Computed values

At the r²SCAN level, N4Sr3W (space group Pmn2_1) shows a largest squared electromechanical coupling factor for thickness-shear vibration of 30.4 %, a highest e_31,f under substrate clamping of 1.55 C m⁻² and an energy-harvesting figure of merit FOM_max of 19.5 GPa.
At the r2SCAN+rVV10 and r2SCAN level, AgAl4InTe8 (space group C2) shows a largest squared electromechanical coupling factor for thickness-shear vibration of 0.5 %, a highest e_31,f under substrate clamping of 0.13 C m⁻² and an energy-harvesting figure of merit FOM_max of 0.17 GPa.
At the r2SCAN+rVV10 and r2SCAN level, Ga2SeTe3Zn (space group P1) shows a largest squared electromechanical coupling factor for thickness-shear vibration of 0.2 %, a highest e_31,f under substrate clamping of 0.09 C m⁻² and an energy-harvesting figure of merit FOM_max of 0.07 GPa.
According to r2SCAN+U and HSE06, BaMnO4Sr (space group I4mm) has a largest squared electromechanical coupling factor for thickness-shear vibration of 0.8 %, a highest e_31,f under substrate clamping of 0.26 C m⁻² and an energy-harvesting figure of merit FOM_max of 0.39 GPa.